CaAuInGa [C2/m], (100) surface, 15.6 Å film / HISS / near-Fermi-level density of states (DOS, window half-width ≈ 0.2 eV) 0.270 states/eV per atom
Mg3WRh4 [I4/mmm, No. 139], (100) facet, 6.5 Å film / PBEsol / near-Fermi-level density of states (DOS, window half-width ≈ 0.2 eV) 0.593 states/eV per atom
ScGe3 [Cmcm] / PBEsol / near-Fermi-level density of states (DOS, window half-width ≈ 0.2 eV) 0.348 states/eV per atom / Hill shear modulus 60.40 GPa / E_VRH 147.6 GPa / Voigt-Reuss-Hill Poisson ratio ν_VRH 0.222 / longitudinal sound speed in the polycrystalline material 5.275 km/s / polycrystalline shear wave velocity 3.153 km/s
Y5Ir4Ni [P4/mmm], (110) surface, 4.7 Å film / HSE06 (remark: doubtful) / near-Fermi-level density of states (DOS, window half-width ≈ 0.2 eV) 0.389 states/eV per atom